Relaxed structures from a DFT study of Sn on In's site at the P core of the 30° Shockley partial in InP (F-43m)

They can include metastable forms and reference structures, such as a clean host or a free molecule. Learned potentials proposed many of the starting structures, and made any amorphous part.

The defect in the dipole's cell (In287P288Sn, charge +1), relaxed in r2SCAN:
576
Lattice="22.3452 -20.4671 0.9988 21.172 20.4671 -0.9253 0 0 16.707" pbc="T T T"
P 13.002 9.785 -0.406
In 27.549 7.215 -0.255
P 27.512 9.774 -0.255
In 15.433 10.629 -0.275
In 29.908 10.636 -0.337
P 17.894 6.387 -0.228
P 25.142 6.372 -0.196
In 20.315 7.226 -0.192
P 20.283 9.781 -0.206
In 22.697 10.625 -0.201
P 15.464 13.19 -0.248
P 22.697 13.184 -0.161
In 17.888 14.04 -0.17
In 25.101 14.027 -0.194
In 25.219 3.816 -0.136
P 17.962 16.598 -0.075
P 25.124 16.591 -0.11
In 20.382 17.467 -0.052
In 15.854 0.44 0.026
In 22.941 0.412 0.021
P 13.504 -0.484 0.13
In 27.998 -2.979 0.233
In 13.557 -3.044 0.29
P 30.53 -7.229 0.39
P 32.976 -3.741 0.368
In 11.177 -6.569 0.486
In 32.949 -6.319 0.483
P 11.225 -4.044 0.5
P 8.738 -7.284 0.628
In 6.344 -3.042 0.737
In 35.416 -2.926 0.85
P 6.397 -0.441 0.884
In 4.035 0.491 0.984
P 42.963 -0.442 1.106
In 40.566 0.425 1.171
P 4.397 3.012 1.244
P 35.622 -0.395 1.282
In 6.841 3.829 1.328
P 6.925 6.381 1.413
In 35.925 3.885 1.52
P 35.968 6.438 1.56
In 9.361 7.208 1.62
P 9.964 -0.634 1.653
P 11.899 2.921 1.729
P 33.521 3.127 1.691
In 31.145 7.284 1.704
P 31.13 9.833 1.735
In 11.796 10.675 1.664
In 14.316 3.831 1.845
P 14.244 6.384 1.763
P 28.762 6.385 1.828
P 16.653 9.787 1.824
In 26.31 10.621 1.84
In 28.826 3.824 1.888
P 21.524 6.375 1.903
In 16.672 7.231 1.85
In 23.936 7.22 1.893
P 23.902 9.777 1.884
In 19.074 10.632 1.881
P 19.09 13.19 1.921
P 26.302 13.181 1.879
In 21.503 14.042 1.938
P 31.265 -0.453 1.978
P 19.183 2.975 1.951
P 26.427 2.968 1.956
In 21.598 3.82 1.967
P 21.564 16.602 2.032
In 23.971 17.465 2.009
P 24.175 -0.443 2.106
In 12.249 0.414 2.144
In 19.344 0.425 2.127
In 26.576 0.414 2.069
P 16.938 -0.429 2.176
P 19.528 -17.483 2.3
In 21.93 -16.616 2.254
P 22.003 -14.06 2.337
In 24.414 -13.204 2.343
In 21.996 -6.392 2.338
P 21.929 -3.837 2.26
In 17.105 -2.982 2.296
In 24.344 -2.993 2.268
In 33.509 0.66 2.333
In 17.198 -13.193 2.399
P 17.201 -10.639 2.428
P 24.444 -10.648 2.371
In 19.609 -9.794 2.376
In 26.865 -9.806 2.415
P 19.584 -7.238 2.357
P 26.857 -7.249 2.383
In 14.754 -6.408 2.448
P 14.708 -3.848 2.408
P 29.233 -3.839 2.355
In 31.653 -2.95 2.393
In 29.279 -6.394 2.459
In 9.957 -3.114 2.488
P 31.727 -10.687 2.559
In 12.374 -9.821 2.568
P 12.355 -7.266 2.61
P 34.163 -7.219 2.599
In 7.528 -6.443 2.722
In 36.597 -6.398 2.828
P 7.553 -3.882 2.785
In 7.836 0.445 2.846
P 36.658 -3.84 2.92
In 39.103 -3.009 3.02
P 2.992 -0.44 3.1
P 39.373 -0.46 3.241
In 0.592 0.435 3.162
In 36.98 0.374 3.352
P 8.14 2.941 3.384
P 37.098 2.959 3.573
P 10.587 6.316 3.729
In 34.772 7.268 3.666
In 10.603 3.739 3.755
In 32.379 3.986 3.807
P 32.343 6.515 3.797
In 13.007 7.22 3.835
P 13.007 9.79 3.772
In 29.923 10.655 3.834
In 27.556 7.233 3.917
P 27.523 9.792 3.92
In 15.433 10.64 3.902
P 15.456 13.202 3.929
P 15.528 2.97 3.97
P 30.035 2.967 3.964
In 17.958 3.819 4.026
In 25.218 3.82 4.036
P 17.888 6.375 3.95
P 25.151 6.378 3.978
In 20.309 7.221 3.986
P 20.285 9.779 3.97
In 22.699 10.629 3.976
P 22.712 13.19 4.015
In 17.88 14.042 4.012
In 25.119 14.045 3.983
In 30.123 0.387 4.106
P 22.815 2.969 4.062
P 17.944 16.6 4.115
P 25.185 16.61 4.067
In 20.363 17.464 4.13
P 27.732 -0.452 4.196
P 20.579 -0.438 4.201
In 15.663 0.426 4.231
In 22.975 0.417 4.185
P 23.13 -17.475 4.338
In 25.541 -16.604 4.35
In 20.721 -2.989 4.343
In 18.315 -16.628 4.398
P 25.628 -14.052 4.433
In 20.793 -13.207 4.431
P 23.208 -7.242 4.434
In 18.379 -6.396 4.448
P 18.318 -3.841 4.377
P 25.565 -3.847 4.376
In 27.984 -2.994 4.417
P 13.219 -0.437 4.364
P 18.388 -14.065 4.475
In 28.053 -13.21 4.499
P 28.093 -10.65 4.513
P 20.812 -10.648 4.462
In 16.001 -9.801 4.527
In 23.225 -9.798 4.456
P 15.975 -7.248 4.519
In 25.628 -6.402 4.46
P 32.991 -3.729 4.542
In 13.478 -2.989 4.475
P 13.6 -10.654 4.623
In 30.519 -9.794 4.628
P 30.534 -7.223 4.566
In 11.114 -6.364 4.674
In 32.954 -6.311 4.658
P 11.058 -3.768 4.694
P 8.73 -7.254 4.801
In 6.424 -3.006 4.92
In 35.457 -2.969 5.021
P 6.733 -0.444 5.012
In 4.288 0.436 5.145
In 33.596 0.653 5.133
P 42.893 -0.443 5.293
In 40.498 0.428 5.372
P 4.445 2.987 5.414
P 35.843 -0.471 5.485
In 6.878 3.827 5.473
P 6.935 6.384 5.583
In 35.951 3.895 5.678
P 35.976 6.444 5.742
In 9.366 7.215 5.787
In 11.797 10.68 5.839
P 11.844 2.89 5.926
P 33.565 3.104 5.863
P 14.232 6.363 5.944
In 31.137 7.297 5.903
P 31.125 9.843 5.915
In 14.28 3.801 6.032
In 28.814 3.829 6.03
P 28.755 6.39 6
In 16.662 7.22 6.025
P 16.65 9.779 5.997
In 26.309 10.616 6.017
P 19.192 2.975 6.125
P 26.417 2.969 6.129
In 21.605 3.82 6.142
P 21.527 6.375 6.078
In 23.939 7.218 6.066
P 23.901 9.775 6.06
In 19.072 10.627 6.056
P 19.094 13.185 6.093
P 26.297 13.173 6.061
In 21.507 14.042 6.109
P 31.471 -0.381 6.181
P 21.573 16.602 6.197
In 23.978 17.476 6.164
P 16.969 -0.437 6.274
P 24.147 -0.447 6.298
In 19.366 0.425 6.263
In 26.538 0.414 6.27
In 21.919 -16.614 6.432
P 21.925 -3.839 6.446
In 24.339 -2.996 6.45
P 19.513 -17.481 6.476
P 22 -14.057 6.513
In 24.411 -13.195 6.519
P 24.446 -10.64 6.546
P 19.581 -7.237 6.541
In 21.994 -6.393 6.519
P 14.71 -3.858 6.533
P 29.26 -3.815 6.528
In 17.104 -2.989 6.452
In 17.205 -13.19 6.576
P 17.203 -10.635 6.612
In 19.61 -9.792 6.557
In 26.869 -9.797 6.593
P 26.868 -7.238 6.559
In 14.759 -6.414 6.605
In 29.291 -6.376 6.634
In 31.682 -2.905 6.568
In 12.105 0.405 6.559
P 31.73 -10.682 6.734
In 12.374 -9.828 6.704
P 12.359 -7.276 6.701
P 34.162 -7.215 6.776
In 7.524 -6.454 6.911
In 9.926 -3.103 6.922
In 36.596 -6.399 7.018
P 7.527 -3.903 7.007
P 36.648 -3.843 7.128
In 39.085 -2.992 7.209
P 3.012 -0.428 7.198
In 0.612 0.438 7.282
In 7.683 0.449 7.25
P 39.318 -0.441 7.463
In 36.923 0.453 7.606
P 8.093 2.967 7.581
P 9.935 -0.627 7.745
P 37.099 3.009 7.762
In 34.76 7.279 7.842
In 10.565 3.754 7.939
P 10.578 6.329 7.905
P 13.007 9.794 7.947
In 32.364 3.902 7.954
P 32.351 6.457 7.962
In 13.001 7.225 8.009
In 29.906 10.641 8.016
P 15.558 2.977 8.139
P 29.998 3 8.128
P 17.897 6.389 8.125
In 27.549 7.216 8.098
P 20.285 9.783 8.147
P 27.512 9.774 8.098
In 15.437 10.635 8.078
P 15.467 13.195 8.105
In 30.178 0.452 8.21
P 22.812 2.966 8.242
In 17.974 3.839 8.195
In 25.219 3.816 8.217
P 25.142 6.373 8.158
In 20.317 7.227 8.161
In 22.698 10.626 8.152
P 22.698 13.184 8.193
In 17.891 14.043 8.183
In 25.102 14.031 8.158
P 25.13 16.59 8.244
P 27.784 -0.436 8.342
P 17.965 16.601 8.279
In 20.386 17.469 8.301
P 20.535 -0.433 8.388
In 15.866 0.445 8.38
In 22.942 0.413 8.374
P 23.138 -17.474 8.503
In 25.554 -16.607 8.499
P 25.578 -3.84 8.55
In 20.704 -2.985 8.521
P 13.527 -0.48 8.483
In 18.328 -16.619 8.583
P 25.632 -14.053 8.599
In 20.798 -13.204 8.61
P 20.819 -10.646 8.639
In 23.231 -9.795 8.634
P 23.216 -7.24 8.61
In 18.364 -6.391 8.627
In 25.635 -6.396 8.636
P 18.295 -3.833 8.556
In 13.551 -3.036 8.645
In 27.998 -2.98 8.586
P 18.393 -14.058 8.654
In 28.058 -13.214 8.666
P 28.093 -10.653 8.689
In 15.985 -9.797 8.705
P 15.956 -7.238 8.699
P 30.53 -7.225 8.743
P 32.977 -3.739 8.721
P 13.574 -10.629 8.801
In 30.518 -9.795 8.802
In 11.176 -6.572 8.84
In 32.95 -6.317 8.836
P 11.228 -4.053 8.85
P 8.735 -7.279 8.98
In 6.343 -3.008 9.1
In 35.416 -2.925 9.203
P 6.398 -0.442 9.258
In 4.063 0.478 9.353
P 42.971 -0.44 9.459
In 40.571 0.425 9.524
P 35.622 -0.393 9.634
P 4.406 3.01 9.599
In 6.853 3.845 9.649
P 6.923 6.395 9.773
In 35.925 3.885 9.873
P 35.968 6.438 9.913
P 9.994 -0.639 9.986
P 33.521 3.128 10.044
In 9.361 7.217 9.965
In 11.797 10.679 10.016
P 11.898 2.927 10.066
P 14.248 6.388 10.114
In 31.145 7.284 10.057
P 31.13 9.832 10.085
In 14.311 3.834 10.193
In 28.826 3.823 10.241
P 28.761 6.385 10.181
In 16.674 7.233 10.203
In 23.938 7.221 10.246
P 16.655 9.789 10.177
P 23.904 9.779 10.237
In 19.076 10.634 10.234
In 26.311 10.623 10.194
P 26.305 13.184 10.232
P 31.264 -0.453 10.332
P 19.185 2.976 10.304
P 26.427 2.968 10.31
In 21.6 3.822 10.32
P 21.525 6.377 10.256
P 19.092 13.192 10.275
In 21.505 14.043 10.29
In 26.576 0.414 10.423
P 21.566 16.603 10.387
In 23.973 17.466 10.355
P 16.95 -0.428 10.529
P 24.175 -0.443 10.46
In 12.26 0.42 10.484
In 19.352 0.427 10.482
In 21.931 -16.616 10.603
P 21.929 -3.837 10.613
In 17.107 -2.982 10.649
In 24.344 -2.993 10.621
P 19.529 -17.483 10.653
P 22.005 -14.06 10.689
In 24.417 -13.205 10.693
P 24.445 -10.649 10.725
In 19.609 -9.794 10.728
P 19.584 -7.238 10.71
P 26.858 -7.249 10.738
In 21.996 -6.392 10.69
P 29.233 -3.838 10.709
In 31.653 -2.95 10.746
In 33.509 0.661 10.686
In 17.198 -13.194 10.752
P 17.201 -10.639 10.78
In 26.866 -9.806 10.77
In 14.755 -6.408 10.8
In 29.279 -6.394 10.813
P 14.711 -3.849 10.758
In 9.968 -3.105 10.832
P 31.729 -10.679 10.913
In 12.375 -9.823 10.922
P 12.358 -7.27 10.963
P 34.164 -7.215 10.952
In 7.531 -6.436 11.077
P 7.562 -3.875 11.14
In 36.598 -6.396 11.181
In 7.866 0.453 11.151
P 36.658 -3.838 11.274
In 39.104 -3.007 11.373
P 2.987 -0.44 11.462
In 0.589 0.436 11.521
P 39.373 -0.459 11.592
In 36.98 0.374 11.704
P 8.143 2.943 11.724
P 37.098 2.959 11.926
In 34.773 7.267 12.019
In 10.601 3.745 12.086
P 10.588 6.32 12.077
P 32.343 6.515 12.15
P 13.007 9.792 12.124
In 32.379 3.985 12.16
In 13.008 7.223 12.183
In 29.925 10.651 12.186
P 15.53 2.971 12.318
P 30.035 2.967 12.317
P 17.889 6.376 12.304
P 25.151 6.378 12.332
In 20.31 7.223 12.339
In 27.556 7.233 12.271
P 20.286 9.781 12.324
P 27.523 9.792 12.273
In 15.433 10.641 12.255
In 22.701 10.631 12.329
P 15.455 13.202 12.283
In 25.123 14.046 12.333
P 22.815 2.969 12.415
In 17.96 3.82 12.377
In 25.219 3.82 12.39
P 22.714 13.194 12.368
In 17.88 14.042 12.365
P 25.188 16.617 12.419
P 27.732 -0.452 12.549
In 22.977 0.418 12.54
In 30.123 0.387 12.459
P 17.942 16.6 12.468
In 20.359 17.464 12.482
P 20.581 -0.438 12.558
In 15.676 0.428 12.581
P 23.126 -17.474 12.691
In 25.537 -16.602 12.685
P 18.32 -3.841 12.73
P 25.564 -3.847 12.729
In 20.723 -2.989 12.697
P 13.233 -0.44 12.704
In 18.315 -16.628 12.75
P 18.387 -14.065 12.827
P 25.627 -14.05 12.787
In 20.792 -13.207 12.782
P 20.812 -10.648 12.815
In 23.225 -9.798 12.808
P 23.208 -7.242 12.787
In 18.38 -6.396 12.801
In 25.628 -6.402 12.814
In 13.486 -2.992 12.827
In 27.984 -2.994 12.771
In 28.052 -13.209 12.854
P 28.093 -10.65 12.872
In 16.002 -9.802 12.88
P 15.976 -7.249 12.872
P 30.534 -7.223 12.921
P 32.99 -3.729 12.896
P 13.601 -10.655 12.978
In 30.519 -9.793 12.982
In 11.118 -6.368 13.026
In 32.953 -6.311 13.012
P 11.064 -3.768 13.041
P 8.735 -7.258 13.151
In 6.432 -3.023 13.277
In 35.456 -2.969 13.374
P 6.747 -0.422 13.388
In 4.263 0.445 13.508
In 33.595 0.653 13.485
P 42.883 -0.443 13.646
In 40.49 0.429 13.726
P 35.843 -0.471 13.838
P 4.428 2.99 13.764
In 6.857 3.816 13.784
P 6.935 6.369 13.942
In 35.951 3.894 14.032
P 35.977 6.444 14.096
In 9.365 7.208 14.135
P 33.565 3.104 14.217
In 11.795 10.676 14.192
P 11.844 2.9 14.269
P 14.23 6.364 14.296
In 31.139 7.295 14.256
P 31.127 9.841 14.268
In 14.29 3.805 14.382
In 28.814 3.829 14.383
P 21.526 6.375 14.432
P 28.756 6.39 14.354
In 16.662 7.22 14.379
In 23.939 7.217 14.42
P 16.648 9.779 14.35
P 23.901 9.775 14.413
In 19.071 10.626 14.409
In 26.308 10.613 14.37
P 19.092 13.184 14.446
P 26.295 13.172 14.414
P 31.471 -0.382 14.534
P 19.191 2.974 14.478
P 26.417 2.969 14.483
In 21.605 3.82 14.496
In 21.505 14.04 14.462
P 21.568 16.6 14.55
In 23.972 17.469 14.515
P 16.967 -0.438 14.631
In 19.365 0.425 14.62
In 26.539 0.415 14.624
P 24.148 -0.447 14.653
P 19.511 -17.48 14.83
In 21.915 -16.612 14.783
P 21.925 -3.839 14.8
In 17.108 -2.991 14.806
In 24.339 -2.996 14.803
P 21.997 -14.056 14.866
In 17.205 -13.19 14.929
In 24.407 -13.192 14.87
P 24.445 -10.638 14.9
In 19.61 -9.793 14.91
In 26.867 -9.796 14.949
P 19.582 -7.237 14.895
P 26.867 -7.237 14.913
In 21.994 -6.394 14.873
P 14.714 -3.86 14.887
P 29.26 -3.816 14.882
In 31.682 -2.905 14.922
In 12.146 0.43 14.885
P 17.203 -10.635 14.966
In 14.762 -6.418 14.959
In 29.291 -6.377 14.988
P 31.728 -10.688 15.089
In 12.375 -9.828 15.059
P 12.361 -7.275 15.055
P 34.16 -7.219 15.13
In 7.526 -6.477 15.262
In 9.928 -3.132 15.264
In 36.594 -6.401 15.371
P 7.532 -3.918 15.358
P 36.646 -3.845 15.482
In 39.083 -2.993 15.562
P 2.996 -0.433 15.55
In 0.595 0.44 15.636
Sn 7.697 0.428 15.625
P 39.313 -0.442 15.817
P 8.078 2.943 15.92
In 36.919 0.453 15.96
P 9.939 -0.629 16.118
P 37.099 3.008 16.116
In 34.76 7.279 16.196
In 10.597 3.737 16.307
In 32.365 3.902 16.308
P 10.565 6.311 16.26
P 32.352 6.457 16.316
In 12.996 7.213 16.364
P 15.555 2.974 16.493
P 29.998 3 16.482
In 17.973 3.836 16.549
In 30.179 0.453 16.564
P 22.811 2.966 16.596
P 20.534 -0.434 16.744
P 27.785 -0.435 16.695
P 23.133 -17.473 16.857
In 18.327 -16.618 16.937
In 25.545 -16.598 16.852
P 18.296 -3.834 16.911
P 25.578 -3.839 16.904
In 20.705 -2.985 16.875
P 18.391 -14.058 17.008
P 25.627 -14.048 16.952
In 20.796 -13.204 16.964
In 28.054 -13.219 17.019
P 28.092 -10.658 17.043
P 20.818 -10.646 16.993
In 23.229 -9.795 16.988
P 23.216 -7.239 16.964
In 18.365 -6.392 16.981
In 25.634 -6.394 16.989
In 15.985 -9.797 17.059
P 15.956 -7.239 17.054
P 13.574 -10.629 17.155
In 30.518 -9.799 17.157
